Q: What does OFR2 give for Se4O9 [R-3]?
A: The reciprocal of the direction-averaged inverse hole effective mass is 4.538 mₑ.

Q: What does mBJ give for Ba4Hf3PbO12 [P4/mmm]?
A: The reciprocal of the direction-averaged inverse hole effective mass is 0.620 mₑ.

Q: What does r2SCAN+D4 give for LiCdInSe3 [Cm] (remark: doubtful)?
A: The reciprocal of the direction-averaged inverse hole effective mass is 0.463 mₑ.

Task: estimate the PBEsol result for TiSiC2 [R3m].
Answer: reciprocal of the direction-averaged inverse hole effective mass 1.357 mₑ, Hill-averaged shear modulus GH 63.87 GPa, E_VRH 172.3 GPa, elastic stiffness constant C11 349.8 GPa and elastic stiffness constant C12 113.7 GPa

Q: What does MS1 give for Ba2CrNbO6 [Fm-3m] (remark: not the ground state)?
A: The reciprocal of the direction-averaged inverse hole effective mass is 2.969 mₑ and the largest single-site spin moment (m_max) is 2.764 μB.

Q: What does SCAN+rVV10 give for LiMgP [R-3m]?
A: The reciprocal of the direction-averaged inverse hole effective mass is 0.468 mₑ.

Q: What does rev-vdW-DF2 give for Rb3KI8 [Cm] (remark: doubtful)?
A: The reciprocal of the direction-averaged inverse hole effective mass is 0.226 mₑ.

Q: What does r2SCAN give for NaAgIn2S2Te2 [C2]?
A: The reciprocal of the direction-averaged inverse hole effective mass is 0.398 mₑ.

Task: estimate the SCAN result for CaMgC4 [Cmmm].
Answer: reciprocal of the direction-averaged inverse hole effective mass 1.398 mₑ

Q: What does r2SCAN give for SrPb4Se4S [Immm]?
A: The reciprocal of the direction-averaged inverse hole effective mass is 0.200 mₑ, the highest zone-center phonon frequency of the computed cell is 188.9 cm^-1 and the ΔH_mix relative to SrPb4Se5 (Immm) and SrPb4S5 (Immm) is 2.068 meV per atom.

Task: estimate the HSE06 result for Sr6As3P [Cm] (remark: doubtful: it relaxed to a cell whose proportions differ from the given one's by over 8%).
Answer: reciprocal of the direction-averaged inverse hole effective mass 0.513 mₑ, Hill-averaged shear modulus GH 13.28 GPa, E_VRH 34.53 GPa, highest zone-center phonon frequency of the computed cell 230.6 cm^-1, νH 0.300 and aggregate compressional wave velocity VP 3.449 km s⁻¹

Q: What does SOGGA give for HgHfN2 [R-3m]?
A: The reciprocal of the direction-averaged inverse hole effective mass is 0.459 mₑ.

Q: What does r2SCAN give for CaLa2SiO6 [R-3]?
A: The reciprocal of the direction-averaged inverse hole effective mass is 1.512 mₑ.

Q: What does r2SCAN give for BaBiO2I [I4mm]?
A: The reciprocal of the direction-averaged inverse hole effective mass is 1.815 mₑ.

Q: What does LMBJ give for Tl3InF4 [I4mm]?
A: The reciprocal of the direction-averaged inverse hole effective mass is 1.279 mₑ.

Q: What does PBEsol give for scandium arsenate [Cmmm]?
A: The reciprocal of the direction-averaged inverse hole effective mass is 1.765 mₑ, the Hill-averaged shear modulus GH is 106.5 GPa, the E_VRH is 270.6 GPa, the νH is 0.271 and the aggregate compressional wave velocity VP is 8.382 km s⁻¹.

Task: estimate the r2SCAN result for CsSiH2 [C2] (remark: doubtful).
Answer: reciprocal of the direction-averaged inverse hole effective mass 5.912 mₑ

Task: estimate the TASK result for LiInRuH6 [P312] (remark: doubtful).
Answer: reciprocal of the direction-averaged inverse hole effective mass 3.852 mₑ

Task: estimate the r2SCAN result for MgCd4ZnS6 [P3m1].
Answer: reciprocal of the direction-averaged inverse hole effective mass 0.499 mₑ

Q: What does LDA give for MgZn4SeTe4 [Imm2]?
A: The reciprocal of the direction-averaged inverse hole effective mass is 0.218 mₑ.

Task: estimate the TASK result for Ca3S2Te [P-3m1].
Answer: reciprocal of the direction-averaged inverse hole effective mass 0.533 mₑ

Q: What does PBEsol give for Cd4ZnS3Se2 [R3m]?
A: The reciprocal of the direction-averaged inverse hole effective mass is 0.289 mₑ, the Hill-averaged shear modulus GH is 18.48 GPa, the E_VRH is 50.24 GPa, the elastic stiffness constant C11 is 88.78 GPa and the elastic stiffness constant C12 is 45.95 GPa.

Q: What does SCAN+rVV10 give for Te4As3PI4 [P3m1]?
A: The reciprocal of the direction-averaged inverse hole effective mass is 0.508 mₑ and the ΔH_mix relative to TeAsI (P3m1) and TePI (P3m1) is -4.240 meV per atom.

Q: What does vdW-DF-cx give for scandium niobate [C2/c] (remark: doubtful)?
A: The reciprocal of the direction-averaged inverse hole effective mass is 2.391 mₑ.